Compound & Symmetry & Case & Theory & Result \\
\hline
trigonal B$_{2}$NAs & P3m1, #156 & lattice fixed to that of B$_{2}$NP & PBEsol & mean distance to the nearest neighbour 1.666 Å; mean distance from the As site to its 4 nearest neighbours 1.912 Å \\
magnesium tin bromide MgSnBr$_{6}$ & - & 2D form & PBE & mean distance to the nearest neighbour 2.664 Å; height between the outermost atoms 3.081 Å; lattice constant a 6.809 Å; mean distance from the Mg site to its 6 nearest neighbours 2.698 Å \\
In2GaAlO6 & R3 & +2% uniaxial strain along [0001], other dimensions held & PBEsol & mean distance to the nearest neighbour 1.964 Å; shortest distance from Al to its first shell of neighbours 1.900 Å; longest distance from Al to its first shell of neighbours 2.016 Å \\
orthorhombic barium lead titanium oxide BaPbTi$_{2}$O$_{6}$ & Pmm2, #25 & +3% [001]/[010] shear strain & PBEsol & mean distance to the nearest neighbour 2.033 Å; shortest distance from Pb to its first shell of neighbours 2.515 Å; longest distance from Pb to its first shell of neighbours 2.855 Å \\
trigonal Mg$_{3}$SeTe$_{2}$ & P3m1, #156 & biaxially strained by +1% in the (0001) plane, cell otherwise fixed & PBEsol & mean distance to the nearest neighbour 2.692 Å; shortest distance from Mg to its first shell of neighbours 2.580 Å; longest distance from Mg to its first shell of neighbours 2.799 Å \\
monoclinic Ni$_{2}$GeSi & P2$_{1}$/m, #11 & +2.4% strain along [100], no Poisson relaxation & PBEsol & mean distance to the nearest neighbour 2.308 Å; shortest distance from Ge to its first shell of neighbours 2.343 Å; longest distance from Ge to its first shell of neighbours 2.815 Å \\
bulk Janus 3R-MoSSe & - & +2% strain along [11-20], no Poisson relaxation & PBE+D3(BJ) & mean distance to the nearest neighbour 2.443 Å; shortest distance from S to its first shell of neighbours 2.402 Å; longest distance from S to its first shell of neighbours 2.416 Å \\
trigonal tungsten molybdenum selenide WMoSe$_{4}$ & P-3m1, #164 & biaxially strained by +1.5% in the (0001) plane, cell otherwise fixed & PBE+D3(BJ) & mean distance to the nearest neighbour 2.540 Å; shortest distance from W to its first shell of neighbours 2.543 Å; longest distance from W to its first shell of neighbours 2.544 Å \\
Nb2AsP & Imm2 & +5.4% shear strain between [100] and [010] & PBE & mean distance to the nearest neighbour 2.529 Å; shortest distance from P to its first shell of neighbours 2.513 Å; longest distance from P to its first shell of neighbours 2.635 Å \\
gallium arsenide GaAs & - & biaxially strained by +2% in the (001) plane, cell otherwise fixed & PBE & mean distance to the nearest neighbour 2.531 Å; shortest distance from As to its first shell of neighbours 2.531 Å; longest distance from As to its first shell of neighbours 2.531 Å \\
orthorhombic ruthenium carbide RuC$_{2}$ & Immm, #71 & lattice fixed to that of RuB$_{2}$ & PBE & mean distance to the nearest neighbour 1.649 Å; mean distance from the C site to its 3 nearest neighbours 1.896 Å \\
trigonal lead tin carbide PbSn$_{2}$C$_{3}$ & P3m1, #156 & -3% strain along [0001], no Poisson relaxation & PBEsol & mean distance to the nearest neighbour 2.158 Å; shortest distance from Pb to its first shell of neighbours 2.216 Å; longest distance from Pb to its first shell of neighbours 2.241 Å \\
Ta$_{3}$AlC$_{2}$ MAX phase & - & +2% strain along [1-100], no Poisson relaxation & PBE & mean distance to the nearest neighbour 2.318 Å; shortest distance from C to its first shell of neighbours 2.199 Å; longest distance from C to its first shell of neighbours 2.246 Å \\
monoclinic gallium niobium oxide GaNbO$_{4}$ & P2$_{1}$/c, #14 & lattice fixed to that of AlNbO$_{4}$ & r2SCAN & mean distance to the nearest neighbour 1.946 Å; mean distance from the Ga site to its 6 nearest neighbours 1.965 Å \\
Co2Ni2Pd & R-3m & on the lattice of Co2Ni2Cu & PBEsol & mean distance to the nearest neighbour 2.401 Å; mean distance from the Pd site to its 12 nearest neighbours 2.519 Å \\
monoclinic GeSiN$_{2}$O & Cm, #8 & -3% strain along [100], no Poisson relaxation & PBE & mean distance to the nearest neighbour 1.716 Å; shortest distance from O to its first shell of neighbours 1.641 Å; longest distance from O to its first shell of neighbours 1.774 Å \\
BaAg5 & P6/mmm & +1.6% biaxial strain in the (0001) plane, other dimensions held & PBEsol & mean distance to the nearest neighbour 2.924 Å; shortest distance from Ba to its first shell of neighbours 3.363 Å; longest distance from Ba to its first shell of neighbours 3.701 Å \\
hexagonal tantalum silicide TaSi$_{2}$ & P6$_{2}$22, #180 & lattice fixed to that of TaGe$_{2}$ & PBEsol & mean distance to the nearest neighbour 2.642 Å; mean distance from the Si site to its 10 nearest neighbours 2.772 Å \\
monoclinic HfO2 & P21/c & +3.6% shear strain between [100] and [010] & PBE & mean distance to the nearest neighbour 2.076 Å; shortest distance from Hf to its first shell of neighbours 2.020 Å; longest distance from Hf to its first shell of neighbours 2.295 Å \\
monoclinic GeSi$_{4}$C$_{5}$ & Cm, #8 & lattice fixed to that of TaSi$_{4}$C$_{5}$ & PBE & mean distance to the nearest neighbour 1.936 Å; mean distance from the Ge site to its 4 nearest neighbours 1.990 Å \\
wurtzite SiGe & - & -4.5% strain along [11-20], no Poisson relaxation & PBE & mean distance to the nearest neighbour 2.369 Å; shortest distance from Si to its first shell of neighbours 2.369 Å; longest distance from Si to its first shell of neighbours 2.414 Å \\
tantalum nickel oxide Ta$_{2}$NiO$_{5}$ & - & 2D form & PBEsol & mean distance to the nearest neighbour 1.912 Å; height between the outermost atoms 4.048 Å; lattice constant a 3.068 Å; lattice constant b 12.04 Å; mean distance from the O site to its first shell of neighbours 2.089 Å \\
cubic Ag$_{2}$O & - & biaxially strained by +1.6% in the (001) plane, cell otherwise fixed & PBEsol & mean distance to the nearest neighbour 2.058 Å; shortest distance from O to its first shell of neighbours 2.058 Å; longest distance from O to its first shell of neighbours 2.058 Å \\
monoclinic titanium platinum nickel silicide TiPtNi$_{2}$Si$_{4}$ & Pm, #6 & biaxially strained by +1.6% in the (001) plane, cell otherwise fixed & PBE & mean distance to the nearest neighbour 2.380 Å; shortest distance from Ni to its first shell of neighbours 2.306 Å; longest distance from Ni to its first shell of neighbours 2.720 Å \\